compound; space group; system; functional; remark; result
spinel silicon nitride; -; -; GFN1-xTB (tight binding); -; hole mass (harmonic mean over directions) 0.897 m_e
monoclinic CdMg2Te4Zn; Cm; -; r2SCAN+D4; -; hole mass (harmonic mean over directions) 0.421 m_e
NaLiTa2O6; R32; -; GGA-PBEsol; -; hole mass (harmonic mean over directions) 2.483 m_e
BN; Fmm2; +1.2% uniaxial strain along [100]; LDA; -; "hole mass (harmonic mean over directions) 0.902 m_e; energy relative to the unstrained cell 3.312 meV/atom; uniaxial stress, positive in tension 9.948 GPa"
monoclinic Ge2N4Sn; P21/m; -; PBE+rVV10L; doubtful; hole mass (harmonic mean over directions) 5.657 m_e
orthorhombic Hf2O8SiZr; C222; with the lattice vectors of Hf2ZrTiO8; r²SCAN; doubtful; hole mass (harmonic mean over directions) 3.741 m_e
orthorhombic Al2As3Ga; Imm2; under uniaxial strain of -2.4% in the [100] direction; optB88-vdW; -; hole mass (harmonic mean over directions) 0.189 m_e
HfZr2Ge2O10; R-3m; -; GGA-PBE; -; hole mass (harmonic mean over directions) 1.065 m_e